Computed values

| Formula | Symmetry | Case | Method | Remark | Indium-115 isotropic HFC constant [MHz] | ¹¹⁵In dipolar hyperfine coupling T (A∥ = A_iso + 2T) [MHz] |
|---|---|---|---|---|---|---|
| bixbyite In₂O₃ | Ia3̄, #206 | In-site Ti complexed with O-site N, charge +1, spin 1/2, on the In site with 6 O at a mean 2.19 Å, about C1 symmetry, nucleus: In with 5 O at 2.14 to 2.22 Å and 1 N at 2.21 Å, 2.21 Å from the atom with the most spin | r2SCAN on HSE06 geometries | this charge is never the stable one; the isotropic part lacks core polarization | -153 | -1.81 |
| InP | - | In-on-P antisite, charge +3, spin 1/2, about Cs symmetry, nucleus: In with 3 In at 2.87 to 3.06 Å and 2 P at 3.00 to 3.30 Å, part of the defect and with the most spin | DD-PBE0 on HSE06 geometries | this charge is never the stable one; the isotropic part lacks core polarization | -360 | 136 |
| InGaZnO₄ | P2/m, #10 | Ga-site Tc, Ga and Zn ordered in rows, charge 0, spin 2, about Cs symmetry, nucleus: In with 6 O at 2.15 to 2.29 Å, 3.77 Å from the atom with the most spin | DFT-HSE06 | the isotropic part lacks core polarization | 9.83 | 0.72 |